Task: estimate the DFT-r2SCAN result for δ-Y2S3.
Answer: cohesive energy per atom 5.82 eV atom⁻¹
As measured, it has a cohesive energy of 5.91 eV per atom (heats of formation).

Q: What does TASK give for Sr2SnS3F2 (space group Pnma, no. 62) (at the r²SCAN equilibrium geometry)?
A: The calculated energy band gap is 3.12 eV.
Experimentally, Sr2SnS3F2 (orthorhombic) has a band gap of 3.06 eV.